Simulation summary

MgTiIrIn (F-43m, No. 216) by MS2 → calculated E_g^dir 1.101 eV
MgZn2Te3 (P3m1, No. 156) by RS-DDH → calculated E_g^dir 2.304 eV